hydrogenated amorphous carbon (a-C:H, 36 at.% H, C<sub>96</sub>H<sub>54</sub> cell), one He atom, one cell's permeation bottleneck, inside a ring of 23 C, center 1.66 Å from the nearest original glass atom position, tightest contact 1.74 Å from He to H | r²SCAN on r²SCAN+rVV10 geometries (remark: not checked against measurements; the glass is a bond-switching model) | activation energy for permeation, from the gas phase to the top of the easiest path through the glass: 0.55 eV | overall diffusion barrier along the optimal minimum-energy path (MEP) through the glass, referenced to the lowest-energy site: 0.50 eV
amorphous Si2N2O, one Ne atom, at one cell's bottleneck, in a ring of 5 Si, 4 N and 1 O atoms, centred 2.07 Å from the nearest atom of the undisturbed glass, closest contact Ne to N 2.31 Å | r²SCAN+rVV10 (remark: not checked against measurements; a learned potential made the glass) | activation energy for permeation, from the gas phase to the top of the easiest path through the glass: 1.73 eV | overall diffusion barrier along the optimal minimum-energy path (MEP) through the glass, referenced to the lowest-energy site: 1.78 eV | ZPE-corrected minus uncorrected permeation barrier: 0.04 eV